First-principles data

## OsOCl4 (space group #87)
HSE06 results
sizes of the largest moments within atomic spheres (Os): 0.68 μB
sizes of the largest moments within atomic spheres (Cl): 0.14 μB